Computed values

Compound  Symmetry  Method  Remark  Result
Cu₂InScO₄  P3̄m1, No. 164  GW (G0W0 from PBEsol)  -  computed energy band gap 1.57 eV
BaSrMn2O6  P-6m2  DFT (LDA)  not the ground state  maximum atom-resolved spin moment 2.551 μ_B